DFT results

formula & case & method & remark & migration barrier of the pair of substitutional Ti and a vacancy on Ir sites (along [-101]) [eV] & migration barrier of the pair of substitutional Ti and a vacancy on Ir sites (along [1-21]) [eV] \\
\hline
Ti diffusion along the coincidence interface of Ir(111) with Ti-terminated TiN(111) & coincidence-site match of 16:13 surface cells, θ = 13.9°, TiN strain 0.8%, 0.8% & RPBE & the same calculation in r2SCAN missed its lab check; an idealized interface; metastable, as the host can rebuild around the defect & 2.46 & 2.46 \\